{"formula": "hydrogenated amorphous silicon nitride (SiN:H) with 20% H (modelled as Si44N62H26)", "case": "reaction Si-H + HBr → Si-Br + H2 of one molecule with one Si-H bond, at one 1.48 Å bond picked for a low transition state, with the attacked Si bonded to H at 1.48, N at 1.72, N at 1.73 and N at 1.75 Å, and the leaving H to 1 Si", "xc": "transition-state theory on r2SCAN+rVV10", "remark": "not checked against measurements; the glass is a bond-switching model; no tunnelling or back reaction", "log10 of the prefactor in s⁻¹ (including the zero-point term, 900 °C)": 13.5}
{"formula": "hydrogenated amorphous silicon carbon nitride (SiCN:H) with 39 at.% H (model composition Si₃₆N₂₂C₂₈H₅₄)", "case": "reaction Si-C + H2 → Si-H + H-C of one molecule with one Si-C bond, one site picked for a low product, d(Si–C) = 1.89 Å, CN(attacked Si) = 1 H + 1 N + 2 C, CN(leaving C) = 1 H + 3 Si, angles at C = 90°, 110° and 146° to this bond", "xc": "transition-state theory on r2SCAN+rVV10", "remark": "not checked against measurements; the glass is a bond-switching model; no tunnelling or back reaction", "log10 of the prefactor in s⁻¹ (including the zero-point term, 900 °C)": 8.6}
{"formula": "hydrogenated amorphous silicon carbon nitride (SiCN:H) with 21 at.% H (model composition Si₄₆N₃₂C₂₆H₂₈)", "case": "reaction Si-C + NH3 → Si-NH2 + H-C of one molecule with one Si-C bond, one representative site, d(Si–C) = 1.9 Å, attacked Si bound to 2 N + 2 C, leaving C to 2 H + 2 Si, ∠Si–C–X = 107°, 110°, 112°", "xc": "transition-state theory on r2SCAN+rVV10", "remark": "not checked against measurements; the glass is a bond-switching model; other bonds change too; the highest of 2 saddles; includes the molecule's move from another atom, where it may react more easily; a higher saddle may lie on the way; no tunnelling or back reaction", "log10 of the prefactor in s⁻¹ (including the zero-point term, 25 °C)": 14.1, "log10 of the prefactor in s⁻¹ (including the zero-point term, 400 °C)": 13.6, "log10 of the prefactor in s⁻¹ (including the zero-point term, 900 °C)": 13.4}
{"formula": "H-containing amorphous SiOCN (11 at.% H, simulated as Si₄₀O₄₀N₁₈C₁₀H₁₄)", "case": "reaction Si-O + NH3 → Si-NH2 + H-O of one molecule with one Si-O bond, at one 1.68 Å bond picked for a low transition state, with the attacked Si bonded to 2 O, 1 N and 1 C, and the leaving O to 2 Si at an angle of 153° to the bond", "xc": "transition-state theory on r2SCAN+rVV10", "remark": "not checked against measurements; the glass is a bond-switching model; other bonds change too; the highest of 2 saddles; includes the molecule's move from another atom, where it may react more easily; no tunnelling or back reaction", "log10 of the prefactor in s⁻¹ (including the zero-point term, 25 °C)": 13.4, "log10 of the rate constant in s⁻¹ (once the molecule is beside the bond, 400 °C)": 6.7, "log10 of the prefactor in s⁻¹ (including the zero-point term, 400 °C)": 13.3, "log10 of the rate constant in s⁻¹ (once the molecule is beside the bond, 900 °C)": 9.5, "log10 of the prefactor in s⁻¹ (including the zero-point term, 900 °C)": 13.2}
{"formula": "OSG network (SiCOH) of composition Si₂₂C₂₂O₃₃H₆₆ with as many CH3 groups as silicon atoms", "case": "reaction Si-CH3 + HF → Si-F + CH4 of one molecule with one Si-CH3 bond, one representative site, d(Si–C) = 1.84 Å, attacked Si bound to 3 O + 1 C, leaving C to 3 H + 1 Si, ∠Si–C–X = 109°, 111°, 113°", "xc": "transition-state theory on r2SCAN+rVV10", "remark": "not checked against measurements; the glass is a bond-switching model; no tunnelling or back reaction", "log10 of the prefactor in s⁻¹ (including the zero-point term, 25 °C)": 13.4, "log10 of the rate constant in s⁻¹ (once the molecule is beside the bond, 400 °C)": -1.3, "log10 of the rate per bond in s⁻¹ (in equilibrium with the gas at 1 bar, 400 °C)": -4.7, "log10 of the prefactor in s⁻¹ (including the zero-point term, 400 °C)": 12.5, "log10 of the rate constant in s⁻¹ (once the molecule is beside the bond, 900 °C)": 4.3, "log10 of the rate per bond in s⁻¹ (in equilibrium with the gas at 1 bar, 900 °C)": -0.2}
{"formula": "organosilicate glass (SiCOH) with one methyl group to three Si (modelled as Si30C10O55H30)", "case": "reaction Si-CH3 + HCl → Si-Cl + CH4 of one molecule with one Si-CH3 bond, at one 1.84 Å bond picked as typical, with the attacked Si bonded to 3 O and 1 C, and the leaving C to 3 H and 1 Si at angles of 107°, 113° and 114° to the bond", "xc": "transition-state theory on r2SCAN+rVV10", "remark": "not checked against measurements; the glass is a bond-switching model; no tunnelling or back reaction", "log10 of the prefactor in s⁻¹ (including the zero-point term, 900 °C)": 11.7}
{"formula": "amorphous SiO₂ with one OH group per six Si atoms (Si₃₆O₇₅H₆ model)", "case": "reaction Si-OH + H2 → Si-H + H2O of one molecule with one Si-OH bond, one site selected for low TS energy, d(Si–O) = 1.62 Å, ∠Si–O–H = 114°, attacked Si with 4 O neighbors, leaving O with 1 H and 1 Si", "xc": "transition-state theory on r2SCAN+rVV10", "remark": "not checked against measurements; the glass is a bond-switching model; the highest of 2 saddles; no tunnelling or back reaction", "log10 of the prefactor in s⁻¹ (including the zero-point term, 25 °C)": 9.9, "log10 of the rate constant in s⁻¹ (once the molecule is beside the bond, 400 °C)": -7.6, "log10 of the rate per bond in s⁻¹ (in equilibrium with the gas at 1 bar, 400 °C)": -10.6, "log10 of the prefactor in s⁻¹ (including the zero-point term, 400 °C)": 9.8, "log10 of the rate constant in s⁻¹ (once the molecule is beside the bond, 900 °C)": -0.3, "log10 of the rate per bond in s⁻¹ (in equilibrium with the gas at 1 bar, 900 °C)": -3.4}
{"formula": "organosilicate glass (SiCOH) in porous form (methyl:Si = 2:3, cell formula Si₂₇C₁₈O₄₅H₅₄)", "case": "reaction Si-CH3 + NH3 → Si-NH2 + CH4 of one molecule with one Si-CH3 bond, attack on Si bonded to 3 O and 1 C, cleaving one 1.84 Å bond to C that carries 3 H and 1 Si, at 109°, 112° and 112° to that bond, site chosen for low TS energy", "xc": "transition-state theory on r2SCAN+rVV10", "remark": "not checked against measurements; the glass is a bond-switching model; no tunnelling or back reaction", "log10 of the prefactor in s⁻¹ (including the zero-point term, 900 °C)": 11.0}
{"formula": "Si₅₂N₅₆H₁₆ model of Si-rich a-SiN:H with 13% hydrogen content", "case": "reaction Si-H + H2O → Si-OH + H2 of one molecule with one Si-H bond, one representative scissile bond of 1.48 Å, first coordination shells: 1 H and 3 N around the attacked Si, 1 Si around the leaving H", "xc": "transition-state theory on r2SCAN+rVV10", "remark": "not checked against measurements; the glass is a bond-switching model; no tunnelling or back reaction", "log10 of the prefactor in s⁻¹ (including the zero-point term, 900 °C)": 11.4}
{"formula": "BPSG with an atomic ratio B:P:Si = 3:2:14 (modeled as Si₂₈B₆P₄O₇₅)", "case": "reaction Si-O + HF → Si-F + H-O of one molecule with one Si-O bond, for one 1.6 Å Si–O bond chosen for its low-energy transition state, attacked Si coordinated by 4 O, leaving O by 2 Si, Si–O–Si angle 138°", "xc": "transition-state theory on r2SCAN+rVV10", "remark": "not checked against measurements; the glass is a bond-switching model; the highest of 2 saddles; no tunnelling or back reaction", "log10 of the prefactor in s⁻¹ (including the zero-point term, 900 °C)": 13.2}
{"formula": "hydrogenated amorphous silicon carbide (SiC:H) with 42% H (modelled as Si40C44H60)", "case": "reaction Si-CH3 + NH3 → Si-NH2 + CH4 of one molecule with one Si-CH3 bond, at one 1.89 Å bond picked as typical, with the attacked Si bonded to 4 C, and the leaving C to 3 H and 1 Si at angles of 111°, 111° and 112° to the bond", "xc": "transition-state theory on r2SCAN+rVV10", "remark": "not checked against measurements; the glass is a bond-switching model; no tunnelling or back reaction", "log10 of the prefactor in s⁻¹ (including the zero-point term, 25 °C)": 14.7, "log10 of the rate constant in s⁻¹ (once the molecule is beside the bond, 400 °C)": -4.4, "log10 of the rate per bond in s⁻¹ (in equilibrium with the gas at 1 bar, 400 °C)": -16.6, "log10 of the prefactor in s⁻¹ (including the zero-point term, 400 °C)": 13.8, "log10 of the rate constant in s⁻¹ (once the molecule is beside the bond, 900 °C)": 3.1, "log10 of the rate per bond in s⁻¹ (in equilibrium with the gas at 1 bar, 900 °C)": -7.2}
{"formula": "H₁₂Si₁₀₈ model of a-Si:H with 10% H", "case": "reaction Si-Si + HF → Si-F + H-Si of one molecule with one Si-Si bond, one scissile bond of 2.45 Å, chosen for a low-energy TS, Si under attack linked to 4 Si, leaving-group Si linked to 4 Si at 102°, 114° and 118° to the scissile bond", "xc": "transition-state theory on r2SCAN+rVV10", "remark": "not checked against measurements; a learned potential made the glass; other bonds change too; the highest of 4 saddles; a higher saddle may lie on the way; no tunnelling or back reaction", "log10 of the prefactor in s⁻¹ (including the zero-point term, 25 °C)": 14.4, "log10 of the rate constant in s⁻¹ (once the molecule is beside the bond, 400 °C)": 7.0, "log10 of the prefactor in s⁻¹ (including the zero-point term, 400 °C)": 13.2, "log10 of the rate constant in s⁻¹ (once the molecule is beside the bond, 900 °C)": 9.3, "log10 of the prefactor in s⁻¹ (including the zero-point term, 900 °C)": 12.9}
{"formula": "fluorinated silicate glass (SiOF) containing 7 at.% F (Si₃₆F₈O₆₈ cell)", "case": "reaction Si-O + H2 → Si-H + H-O of one molecule with one Si-O bond, cleavage of one 1.62 Å bond selected for a low-lying TS, attacked Si coordinated to 1 F and 3 O, departing O to 2 Si, bond angle 135° at that O", "xc": "transition-state theory on r2SCAN+rVV10", "remark": "not checked against measurements; the glass is a bond-switching model; no tunnelling or back reaction", "log10 of the prefactor in s⁻¹ (including the zero-point term, 25 °C)": 8.9, "log10 of the rate constant in s⁻¹ (once the molecule is beside the bond, 400 °C)": -9.2, "log10 of the rate per bond in s⁻¹ (in equilibrium with the gas at 1 bar, 400 °C)": -11.1, "log10 of the prefactor in s⁻¹ (including the zero-point term, 400 °C)": 8.9, "log10 of the rate constant in s⁻¹ (once the molecule is beside the bond, 900 °C)": -1.6, "log10 of the rate per bond in s⁻¹ (in equilibrium with the gas at 1 bar, 900 °C)": -3.6}
{"formula": "amorphous-phase Si₂N₂O", "case": "reaction Si-N + H2 → Si-H + H-N of one molecule with one Si-N bond, a single 1.75 Å bond taken as typical, Si under attack has 1 Si–O and 3 Si–N bonds, leaving N bridges 3 Si with angles of 119° and 132° to the attacked bond", "xc": "transition-state theory on r2SCAN+rVV10", "remark": "not checked against measurements; a learned potential made the glass; other bonds change too; the highest of 2 saddles; no tunnelling or back reaction", "log10 of the prefactor in s⁻¹ (including the zero-point term, 900 °C)": 12.1}
{"formula": "H-containing amorphous SiBCN (8 at.% H, simulated as Si₂₈B₂₄N₅₄C₈H₁₀)", "case": "reaction B-N + NH3 → B-NH2 + H-N of one molecule with one B-N bond, single site chosen for low TS energy: bond length 1.46 Å, attacked B bound to 1 N and 2 C, leaving N bound to 1 B and 2 Si at 98° and 130° to the reacting bond", "xc": "transition-state theory on r2SCAN+rVV10", "remark": "not checked against measurements; the glass is a bond-switching model; the attacked bond doesn't fully break; no tunnelling or back reaction", "log10 of the prefactor in s⁻¹ (including the zero-point term, 25 °C)": 15.3, "log10 of the prefactor in s⁻¹ (including the zero-point term, 400 °C)": 14.1, "log10 of the prefactor in s⁻¹ (including the zero-point term, 900 °C)": 13.8}
{"formula": "amorphous SiO2", "case": "reaction Si-O + HCl → Si-Cl + H-O of one molecule with one Si-O bond, at one 1.63 Å bond picked for a low transition state, with the attacked Si bonded to 4 O, and the leaving O to 2 Si at an angle of 122° to the bond", "xc": "transition-state theory on r2SCAN+rVV10", "remark": "not checked against measurements; a learned potential made the glass; the highest of 2 saddles; rough, as the saddle's unstable mode wasn't resolved; no tunnelling or back reaction", "log10 of the prefactor in s⁻¹ (including the zero-point term, 900 °C)": 11.1}